r2SCAN+rVV10 gives the removal of one surface atom as GaBr3(g) on GaN(0001) (initially 0.75 ML NH2 + 0.25 ML NH3 filling the Ga top sites) with 2.9 Br atoms per nm² in place of NH2 (simulation cell with a 1.05 nm² cross-section parallel to the surface) (remark: not checked against measurements; a rebuilt layer, which a real surface needn't reach; an upper bound; the polar slab has an unscreened field) an energy cost of removal at the easiest site found, with any ligands abstracted from the surface of 6.20 eV. RPBE//r2SCAN+rVV10 predicts that the removal of one surface atom as CCl(g) on diamond(100)-(2×1), with one H on each dimer atom, after replacing 1.0 H per nm² by Cl (simulation cell with a 1.01 nm² cross-section parallel to the surface) (remark: not checked against measurements; an upper bound) has an energy cost of removal at the easiest site found, with any ligands abstracted from the surface of 8.14 eV. rev-vdW-DF2//r2SCAN+rVV10 gives the removal of one surface atom as SiBr3(g) on Si(111) surface, reconstructed (2×2) with adatoms and rest atoms and initially bare, after adsorbing 7.8 HBr per square nanometre (simulation cell with a 1.53 nm² cross-section parallel to the surface) (remark: not checked against measurements; a rebuilt layer, which a real surface needn't reach; an upper bound) an energy cost of removal at the easiest site found, with any ligands abstracted from the surface of 2.46 eV. HSE06//r2SCAN+rVV10 predicts that the removal of one surface atom as CO2(g) on hexagonal 4H-SiC(11-20), initially bare, with O adsorbed at 3.7 per nm² (simulation cell with a 1.07 nm² cross-section parallel to the surface) (remark: not checked against measurements; a lower structure may exist; a rebuilt layer, which a real surface needn't reach; an upper bound) has an energy cost of removal at the easiest site found, with any ligands abstracted from the surface of 7.82 eV. rev-vdW-DF2//r2SCAN+rVV10 predicts that the removal of one surface atom as Si(g) on initially bare Si0.5Ge0.5(100), with buckled dimers (p(2×2)), after adsorbing 9.8 O per nm² (1.23 nm² cell) (remark: not checked against measurements; a rebuilt layer, which a real surface needn't reach; an upper bound; one random arrangement of the alloy) has an energy cost of removal at the easiest site found, with any ligands abstracted from the surface of 5.18 eV. rev-vdW-DF2//r2SCAN+rVV10 gives the removal of one surface atom as GeF(g) on Ge(111) with one H on every top Ge atom after H→F exchange of 7.2 per nm² (simulation cell with a 1.25 nm² cross-section parallel to the surface) (remark: not checked against measurements; an upper bound) an energy cost of removal at the easiest site found, with any ligands abstracted from the surface of 3.28 eV. rev-vdW-DF2//r2SCAN+rVV10 gives the removal of one surface atom as TiF4(g) on initially clean anatase TiO2(001) after adsorption of 5.5 HF/nm² (simulation cell with a 1.28 nm² cross-section parallel to the surface) (remark: not checked against measurements; a rebuilt layer, which a real surface needn't reach; an upper bound; the starting surface has a lower form) an energy cost of removal at the easiest site found, with any ligands abstracted from the surface of 2.47 eV. r2SCAN+rVV10 predicts that the removal of one surface atom as H2O(g) on tetragonal SrTiO3(001) with SrO termination, initially bare, after uptake of 2.5 HBr/nm² (simulation cell with a 1.21 nm² cross-section parallel to the surface) (remark: not checked against measurements; an upper bound) has an energy cost of removal at the easiest site found, with any ligands abstracted from the surface of 1.34 eV. rev-vdW-DF2//r2SCAN+rVV10 predicts that the removal of one surface atom as RhCl3(g) on rhodium (100) surface, bare before adsorption, with 13.9 × 10¹⁴ Cl atoms/cm² adsorbed (simulation cell with a 1.15 nm² cross-section parallel to the surface) (remark: not checked against measurements; a rebuilt layer, which a real surface needn't reach; an upper bound; its electronic state is in doubt; r2SCAN+rVV10's magnetism here may be an artefact) has an energy cost of removal at the easiest site found, with any ligands abstracted from the surface of 3.10 eV. RPBE//r2SCAN+rVV10 predicts that the removal of one surface atom as GaH(g) on clean GaAs(110) surface after uptake of 3.0 H atoms/nm² (simulation cell with a 1.35 nm² cross-section parallel to the surface) (remark: not checked against measurements; an upper bound) has an energy cost of removal at the easiest site found, with any ligands abstracted from the surface of 2.79 eV. r2SCAN+rVV10 gives the removal of one surface atom as H2O(g) on reorganized amorphous SiO2 surface with free OH sites after HCl adsorption to a coverage of 2.8 nm⁻² (simulation cell with a 1.45 nm² cross-section parallel to the surface) (remark: not checked against measurements; a rebuilt layer, which a real surface needn't reach; an upper bound; one patch of a glass that a learned potential made) an energy cost of removal at the easiest site found, with any ligands abstracted from the surface of 0.89 eV. rev-vdW-DF2//r2SCAN+rVV10 predicts that the removal of one surface atom as PCl3(g) on clean InP(110) surface after uptake of 10.9 Cl atoms/nm² (simulation cell with a 1.47 nm² cross-section parallel to the surface) (remark: not checked against measurements; a rebuilt layer, which a real surface needn't reach; an upper bound) has an energy cost of removal at the easiest site found, with any ligands abstracted from the surface of 2.12 eV.